[MACE-MPA-0 (machine-learned potential)] YCsO2 in P4mm: formation energy from the elements = -2.30 eV atom⁻¹